Simulation summary

TcKCl3 (Cc, #9), selenium substitutional on chlorine (site 1 of 6), 1 in every 24 substituted
functional: DD-RSH-CAM
calculated energy gap between occupied and unoccupied states: 3.434 eV
total spin moment per cell: 1 μ_B
maximum site-projected spin moment: 1.331 μ_B